Computed values

We ran r²SCAN on Zr5PdGe2 (Cmcm) and found that its atomic volume is 19.9 A^3/atom.